At the r²SCAN+rVV10 shifted to the HSE06 gap level, the barium gallium protactinium bromide BaGa2PaBr8 [P2/m] shows an E_onset (direct absorption, α = 1/μm) of 4.35 eV, a computed blueshift of the absorption onset from the bandgap of 1.15 eV, an E_onset (direct absorption, α = 10/μm) of 5.57 eV, a 589 nm absorption coefficient due to k-conserving transitions of 0.00 per μm and an ideal solar cell efficiency for a 0.5 μm thick absorber with direct absorption only of 0.2 %.
At the r²SCAN+rVV10 shifted to the HSE06 gap level, (H3O)Sc(H5O2)F5·2H2O [Pc] shows an E_onset (direct absorption, α = 1/μm) of 8.75 eV, a computed blueshift of the absorption onset from the bandgap of 0.46 eV, an E_onset (direct absorption, α = 10/μm) of 9.43 eV, a 589 nm absorption coefficient due to k-conserving transitions of 0.00 per μm and an ideal solar cell efficiency for a 0.5 μm thick absorber with direct absorption only of 0.0 %.